Q: What does r²SCAN give for MgZn2S2Te (#156)?
A: The hole conductivity effective mass (directional harmonic mean) is 0.316 m0.